Calculated properties

[DFT (LDA)] Sr6InAl(100) (I4/mmm), 8.6 Å thick film: D(E) averaged from about 0.2 eV below to about 0.2 eV above EF = 0.934 states/eV per atom
[mTASK] PdTl2BrCl5 (I4mm): CBM effective mass = 0.99 m0
[DFT-r2SCAN] Cu2CdSiS4(100) (I-42m), 10.8 Å thick film: EA = 4.97 eV
[DFT-r2SCAN] CoTeMoO6 (P2_12_12), ultrathin sheet, 1L (remark: not the ground state): net spin moment = 0.33 Bohr magnetons per atom
[DFT-PBEsol] SrAg2S2 (Fddd), La dopant on a Sr site, sublattice concentration 1/6: energy of substitution = 0.19 eV
[r2SCAN+SOC] ZnNbF6 (R-3), neutral Nb-site vacancy, pure-element reservoirs, 32-atom supercell (remark: doubtful: it includes the strain energy of another functional's geometry): E_f = 7.85 eV
[DFT-r2SCAN] Sr5Ga2Bi (Fmmm): D(E) averaged from about 0.4 eV below to about 0.4 eV above EF = 0.800 states/eV per atom
[DFT-PBEsol] Y2PdGe (Amm2): D(E) averaged from about 0.2 eV below to about 0.2 eV above EF = 0.523 states/eV per atom, average Fermi velocity = 3.257 10⁵ m/s
[DFT-r2SCAN] macedonite (PbTiO3), Hf dopant on a Pb site, sublattice concentration 1/8: calculated width of the largest electronic gap close to EF = 2.702 eV, calculated HOMO-LUMO gap = 0.000 eV
[PBEsol+SOC] MnFeAl4(101) (P4/mmm), 5.6 Å thick film (remark: doubtful): specific surface energy = 2.36 J/m²
[r2SCAN+D3(BJ)] Cu2SnCl6 (R-3), ultrathin sheet, 2-layer: cleaving energy = 0.27 J/m²
[DFT-PBEsol] YbRu2Si2, (100) film, about 8 Å thick (remark: doubtful): D(E) averaged from about 0.2 eV below to about 0.2 eV above EF = 1.893 states/eV per atom
[HSE06+D3] HfZrSnSe6 (R3), ultrathin sheet, 1L: nearest-neighbor distance averaged over all atoms = 2.679 angstrom, thickness between the outermost atoms = 3.138 angstrom, cell length a = 6.561 angstrom
[DFT (LDA)] MoIr2(010) (Cmcm), 14.3 Å thick film (remark: doubtful: it includes the strain energy of another functional's geometry): specific surface energy = 4.04 J/m²
[DFT-PBEsol] KOsOCl4, Rb substituting for K in a sheet, 1 in 4 (remark: doubtful): total magnetization of the cell = 2.658 μ_B
[HSE06+D3(BJ)] Sn4TeS7 (Fmm2): formation enthalpy = -0.45 eV per atom
[DFT-r2SCAN] Hf2TiRu6Fe3C3 (C2/m): D(E) averaged from about 0.4 eV below to about 0.4 eV above EF = 0.423 states/eV per atom, mixing energy relative to HfRu2FeC and TiRu2FeC in the P4/mmm structure = 2.890 meV atom⁻¹
[DFT-PBEsol] α-TeO2, Li dopant on a Te site, 12.5% Li doping: calculated HOMO-LUMO gap = 0.000 eV
[DFT-r2SCAN] CrRh2(10-10) (P-62m), 6.1 Å thick film (remark: doubtful): nearest-neighbor distance averaged over all atoms = 2.523 angstrom, extent of the slab's atomic coordinates along the surface normal = 4.293 angstrom, shortest nearest-neighbor distance = 2.491 angstrom
[PET-OMAD-S (machine-learned potential)] Y6As4PBi (C2/m): formation enthalpy = -1.48 eV per atom
[DFT-HSE06] HgTl4S2 (P-1): calculated bandgap = 0.98 eV
[MEAM (force field)] MnCo8 (I4/mmm): mean atomic volume = 11.1 Å^3/atom
[DFT-PBEsol] V3Ru(001) (Cmcm), 4.2 Å thick film: work function = 4.61 eV
[MACE-MPA-0 (machine-learned potential)] Zr2Pd9Zn (P4/mmm), Fe dopant on a Pd site (site 4 of 4), sublattice concentration 1/36: energy of substitution = 1.08 eV